Calculated properties

Compound & Symmetry & Case & Functional & Result \\
\hline
ZnGePAs & I212121 & - & HSE06 & theoretical energy gap 1.68 eV \\
trigonal CdBa$_{2}$F$_{6}$ & P$\bar{3}$m1, No. 164 & fixed Ba$_{2}$MgF$_{6}$ cell & r2SCAN & static dielectric constant 11.7 \\
CrB-type YSi & Cmcm, No. 63 & under uniaxial strain of -0.8% in the [100] direction & HSE06 & density of electronic states g(E) within roughly 0.2 eV on either side of the Fermi level 0.419 states/eV per atom; average v$_{F}$ 5.561 10⁵ m/s; strain energy 0.614 meV atom⁻¹; uniaxial stress σ (positive in tension) -1.146 GPa \\
trigonal Pt$_{2}$ZrS$_{2}$Te$_{4}$ & P3m1, No. 156 & under biaxial strain of +2.25% in the (0001) plane & LDA & density of electronic states g(E) within roughly 0.2 eV on either side of the Fermi level 0.427 states/eV per atom; strain energy 10.71 meV atom⁻¹; average of the two in-plane principal stresses (tension taken as positive) 3.382 GPa \\
trigonal Al$_{2}$PAs & P3m1, No. 156 & under biaxial strain of -2.4% in the (0001) plane & r2SCAN & strain component in the direction normal to (0001) 1.131 % \\
Rb4SeSO6 & P3m1 & - & PBEsol & formation energy per atom -1.64 eV atom⁻¹ \\
LaNaSSe₂Sr & Cmcm, #63 & - & PET-OMAD-S (machine-learned potential) & incompressibility 39 GPa \\
monoclinic SnCaAu$_{2}$S$_{3}$Te & Cm, No. 8 & - & PBEsol & electron band mass 0.21 m_e \\